Task: estimate the PBE+D3(BJ) result for a 2D sheet of orthorhombic ordered W0.5Mo0.5Te2 in Pmn2_1, orthorhombic (3-layer) (remark: doubtful).
Answer: work function Φ 4.42 eV

Q: What does GGA-PBE give for a neutral boron interstitial defect (B_i) in cubic Rh2 Y1 in Fd-3m, cubic (cell size N_atoms = 24)?
A: The density of states N(E) averaged over approximately E_F ± 0.4 eV is 0.705 states/eV per atom.